Calculated properties

DFT (PBE) predicts that monoclinic Y2GeSnO7 (Cm) ((010) biaxial strain, ε = -1.5%) has a strain-induced change in total energy of 3.390 meV atom⁻¹ and a half-trace of the in-plane stress tensor (compression negative) of -2.353 GPa.

GFN1-xTB (tight binding) gives tetragonal GeSi5 (I-4m2) ((001) biaxial strain, ε = -0.75%) a strain-induced change in total energy of 1.030 meV atom⁻¹ and a half-trace of the in-plane stress tensor (compression negative) of -0.984 GPa.